DFT results

r2SCAN shifted to the HSE06 gap predicts that SrVO2(SeO3)F [Pbca] has a refractive index n (λ → ∞) of 1.92, a high-frequency dielectric constant of 3.69, an optical constant n at 589 nm of 1.97, an optical birefringence (λ → ∞) of 0.173, an optical birefringence at 589 nm of 0.199 and an Abbe number of 25.